Simulation summary

When gaseous AlCl2(dmae) (name: dichloro(2-dimethylaminoethoxo)aluminium) is calculated with B2GP-PLYP-D3(BJ)//ωB97X-D3(BJ) (remark: not checked against measurements; the ion is at best metastable), the first VDE of the corresponding monoanion is 1.46 eV.
When gaseous WOBr2 (name: dibromooxotungsten) is calculated with CCSD(T)//ωB97X-D3(BJ) (remark: not checked against measurements), the first VDE of the corresponding monoanion is 2.12 eV.